Computed values

P-4m2 InGaP2(100) [zincblende (110)]/Fm-3m PbSe(100) junction / r²SCAN+rVV10 / separation work 0.49 J/m^2 / minimum interfacial distance 2.71 Å / interface dipole 0.53 eV